crystal & symmetry & case & method & result \\
\hline
C8H12N4 & P-1 & under uniaxial strain of +2.4% in the [001] direction, other dimensions fixed & vdW-DF-cx & computed electronic band gap 3.0 eV \\
NiAl3 & Pmmm & +1.6% biaxial strain in the (001) plane, other dimensions held & DFT (r2SCAN) & lowest optical-branch frequency at the BZ center (negative for an imaginary mode) 142.4 cm-1 \\